DFT results

ScGa4Al3N8 (Pm), -2% uniaxial strain along [100] / r²SCAN / largest Sc–ligand distance in the first coordination shell: 2.116 angstrom / average transverse strain: 0.535 %
ScNbN2O (Cmmm), under uniaxial strain of +1% in the [010] direction / GGA-PBE / largest Sc–ligand distance in the first coordination shell: 1.878 angstrom / average transverse strain: -0.364 %
Sc5AlN6 (C2/m), +0.75% uniaxial strain along [100] / r²SCAN / largest Sc–ligand distance in the first coordination shell: 2.280 angstrom / average transverse strain: -0.132 %
InGaScAlO6 (Cm), +0.75% (001) biaxial strain / GGA-PBE / largest Sc–ligand distance in the first coordination shell: 2.283 angstrom / lattice strain perpendicular to the (001) planes: -0.448 %
lanthanum scandate (C2/m), -1% (100) biaxial strain / r²SCAN / largest Sc–ligand distance in the first coordination shell: 2.220 angstrom / lattice strain perpendicular to the (100) planes: 0.941 %
wolframite-type scandium tantalate, under uniaxial strain of -1.5% in the [100] direction / GGA-PBE / largest Sc–ligand distance in the first coordination shell: 2.185 angstrom / average transverse strain: 0.580 %